Computed values

amorphous InGaZnO4 (cooled at 270 K/ps), In atom (neighbours O at 2.05, 2.05, 2.13, 2.33 and 2.34 Å; nearest metal Zn at 2.91 Å; 7.47 Å from the defect) at an O vacancy holding one H (charge 0; as H on metal; the missing O was bonded to 1 In, 1 Ga and 1 Zn; nearest metals Zn at 1.4 Å, Ga at 2.0 Å, In at 3.0 Å, In at 3.2 Å and Ga at 3.3 Å); HSE06 on r²SCAN geometries (remark: not checked against measurements; a learned potential made the glass; it may ionize in a larger cell; this method's Ga and In couplings were 30 to 70% too small in two measured radicals; the isotropic part lacks core polarization; this form is never the stable one in HSE06); isotropic hyperfine constant A_iso of ¹¹⁵In: 110 MHz; weakest principal hyperfine coupling to the indium-115 nucleus: 107 MHz; middle eigenvalue of the In-115 hyperfine matrix (ordered by magnitude): 108 MHz; ¹¹⁵In hyperfine coupling tensor principal component (largest in magnitude): 115 MHz